Calculated properties

Compound	Space group	Case	Theory	Average nearest-neighbour interatomic distance [Å]	Average distance from the B site to its 6 nearest neighbors [Å]
Hf$_{2}$CB	R$\bar{3}$m	on the lattice of Hf2CN	LDA	2.247	2.297